Computed values

When ZrTiTe4 (P2/m) (-2.4% biaxial strain in the (100) plane) is calculated with HSE06+D3(BJ), the calculated band gap is 0.00 eV.

When SiPH6F (R3m, rhombohedral) is calculated with rev-vdW-DF2, the calculated band gap is 4.64 eV.

When TaSi3CGe3 (P3m1, trigonal) is calculated with GFN1-xTB (tight binding), the calculated band gap is 0.00 eV.

When cubic potassium hexachlorostannate is calculated with HSE06@PBE, the calculated band gap is 3.78 eV.

We ran HSE06+D3(BJ) on C16H14IN3S2 (P1, triclinic) (at 4.5 GPa) and found that its calculated band gap is 3.23 eV.

When the Co-Ag-Al compound Co3AgAl4 (P4/mmm, tetragonal) (at 1.5 GPa) is calculated with AM05, the calculated band gap is 0.00 eV.

We ran rSCAN on α-TiAu (+1% biaxial strain in the (001) plane) and found that its calculated band gap is 0.00 eV.

We ran DFT-r2SCAN on the Ti-Nb-Ni compound Ti2NbNi3 (Amm2, orthorhombic) and found that its calculated band gap is 0.00 eV.

We ran DFT-HSE06 on Cd4Mg3S2Se5 (R3m, rhombohedral) and found that its calculated band gap is 0.92 eV.

We ran M08-SO on KAlTe2 (P42/m) (-3% biaxial strain in the (001) plane) and found that its calculated band gap is 3.79 eV.

When C6H4ClAs3 (P-1, triclinic) is calculated with HISS, the calculated band gap is 1.46 eV.

When neptunium dodecaboride (Fm-3m, cubic) is calculated with HISS, the calculated band gap is 0.00 eV.

When radium lanthanum osmium oxide (Ra2LaOsO6) (Fm-3m, cubic) is calculated with DFT-HSE06, the calculated band gap is 1.89 eV.

When zirconium titanium gallium oxide (ZrTi5Ga2O2) (Amm2, orthorhombic) (on the lattice of Hf5ZrGa2O2) is calculated with TM, the calculated band gap is 0.00 eV.

We ran TM on Cu2TeSe6 (P-31m, trigonal) and found that its calculated band gap is 0.00 eV.

When Ba2FeIr4Ge3 (P-4m2) is calculated with PBEsol+DMFT, the calculated band gap is 0.00 eV.

When the Co-Ru-Cu-Al compound CoRuCuAl2 (P4mm, tetragonal) (+1.8% shear strain between [001] and [100]) is calculated with SCAN+rVV10, the calculated band gap is 0.00 eV.

When the Fe-Ni compound Fe3Ni (P2/m, monoclinic) is calculated with WC, the calculated band gap is 0.00 eV.

When Hf2SnS4Te2 (P3m1, trigonal) (-0.8% biaxial strain in the (0001) plane) is calculated with rev-vdW-DF2, the calculated band gap is 0.00 eV.

We ran DFT-HSE06 on barium tin arsenide (Ba4Sn2As5) (P2/m, monoclinic) and found that its calculated band gap is 0.00 eV.

When the Nb-Ni compound Nb5Ni2 (I4/mmm, tetragonal) (on the lattice of Nb5Pd2) is calculated with HSEsol, the calculated band gap is 0.00 eV.

We ran HISS on the Zr-Nb-Zn compound ZrNbZn6 (Cmmm, orthorhombic) (Cmmm order) and found that its calculated band gap is 0.00 eV.

We ran DFT-r2SCAN on the Ag-In compound AgIn5 (I4/mcm, tetragonal) and found that its calculated band gap is 0.00 eV.

When the Mg-Ta-Cu compound MgTaCu4 (F-43m, cubic) (+1.5% biaxial strain in the (001) plane) is calculated with rSCAN, the calculated band gap is 0.00 eV.